Computed values

When tetragonal Zn9AuRh2 (P4/mmm, No. 123) is calculated with r²SCAN, the states at Fermi level with spin-orbit coupling is 0.28 per eV per atom.
We ran r2SCAN+rVV10 on monoclinic ZrMn2Tl3Se6 (C2/m, No. 12) and found that its states at Fermi level with spin-orbit coupling is 0.30 per eV per atom.
When monoclinic Pd5Sb2 (C2/m, No. 12) is calculated with r²SCAN, the states at Fermi level with spin-orbit coupling is 0.42 per eV per atom.
When cubic ZnRhFeTa (F-43m, No. 216) is calculated with r²SCAN, the states at Fermi level with spin-orbit coupling is 0.59 per eV per atom and the cohesive energy with spin-orbit coupling is 4.99 eV/atom.
When monoclinic ReRbCsS4 (P21/m, No. 11) is calculated with r2SCAN+rVV10, the states at Fermi level with spin-orbit coupling is 0.49 per eV per atom.
We ran r²SCAN on orthorhombic Nb3Hf (Immm, No. 71) and found that its states at Fermi level with spin-orbit coupling is 1.42 per eV per atom and its cohesive energy with spin-orbit coupling is 6.23 eV/atom.
When orthorhombic TiHf3C4 (Cmmm, No. 65) is calculated with r²SCAN, the states at Fermi level with spin-orbit coupling is 0.12 per eV per atom and the cohesive energy with spin-orbit coupling is 7.67 eV/atom.
When tetragonal Ni15TaGe4 (P4/mmm, No. 123) is calculated with r²SCAN, the states at Fermi level with spin-orbit coupling is 0.21 per eV per atom.
We ran r2SCAN+rVV10 on orthorhombic Y4Sb3S (Cmmm, No. 65) and found that its states at Fermi level with spin-orbit coupling is 0.24 per eV per atom.
We ran r²SCAN on hexagonal Ti4AuN2S (P-6m2, No. 187) and found that its states at Fermi level with spin-orbit coupling is 0.70 per eV per atom.
We ran r²SCAN on hexagonal Sn3Rh9Y3Ge2 (P-62m, No. 189) and found that its states at Fermi level with spin-orbit coupling is 0.19 per eV per atom.
We ran r²SCAN on orthorhombic PtPd2ZnO6 (Cmmm, No. 65) and found that its states at Fermi level with spin-orbit coupling is 0.07 per eV per atom.
When La4CuAu (Pnma) is calculated with r²SCAN, the states at Fermi level with spin-orbit coupling is 1.01 per eV per atom.
We ran r²SCAN on monoclinic AuIrBa2 (P21/m, No. 11) and found that its states at Fermi level with spin-orbit coupling is 0.73 per eV per atom.
We ran r²SCAN on orthorhombic IrTiZr (Imma, No. 74) and found that its states at Fermi level with spin-orbit coupling is 0.76 per eV per atom and its cohesive energy with spin-orbit coupling is 6.38 eV/atom.
When Y6Ge2SbTe3 (C2/m) is calculated with r2SCAN+rVV10, the states at Fermi level with spin-orbit coupling is 0.20 per eV per atom.
When tetragonal Pt2PdY (P4/mmm, No. 123) is calculated with r²SCAN, the states at Fermi level with spin-orbit coupling is 0.65 per eV per atom.
When Rb3AcTh2Te6 (C2/m) is calculated with r2SCAN+rVV10, the states at Fermi level with spin-orbit coupling is 0.58 per eV per atom.
When SrBiOsO6 (P-31c) is calculated with r²SCAN, the states at Fermi level with spin-orbit coupling is 0.37 per eV per atom.
We ran r²SCAN on tetragonal Zn3Pt12Fe (P4/mmm, No. 123) and found that its states at Fermi level with spin-orbit coupling is 0.80 per eV per atom and its cohesive energy with spin-orbit coupling is 4.75 eV/atom.
We ran r2SCAN+rVV10 on rhombohedral La3SrBa4Te8 (R-3m, No. 166) and found that its states at Fermi level with spin-orbit coupling is 0.43 per eV per atom.
When Mn3Pt7 (C2/m) is calculated with r²SCAN, the states at Fermi level with spin-orbit coupling is 0.68 per eV per atom and the cohesive energy with spin-orbit coupling is 5.09 eV/atom.
When tetragonal Zn4AuCu3 (P4/mmm, No. 123) is calculated with r²SCAN, the states at Fermi level with spin-orbit coupling is 0.27 per eV per atom.
When orthorhombic Pt8La2Ge (Amm2, No. 38) is calculated with r²SCAN, the states at Fermi level with spin-orbit coupling is 0.47 per eV per atom.